Calculated properties

crystal, case, theory, remark, distance from the B solute to the nearest Si atom [Å], distance from the B solute to the nearest Ti atom [Å], distance from the B solute to the nearest Mo atom [Å], Voronoi volume of the B solute [Å3]
interstitial B atom at the MoSi2(110) (tetragonal) / Ti(0001) coincidence heterointerface, "most stable site, one solute atom per 0.71 nm², matched at 4:9 surface cells, rotated by 0.1°, Ti strained by 2.8% and 2.5%", DFT-r2SCAN, "an idealized interface, with no sites tried inside the Ti; a lower, rearranged form isn't counted", 1.92, 2.13, 2.46, 10.2